Crystal	Space group	Case	Theory	Surface energy [J/m^2]
Sc3Pd2Al3Si	P-62m	(10-10) surface, 12.2 Å film	PET-MAD-S 1.6 (machine-learned potential)	1.65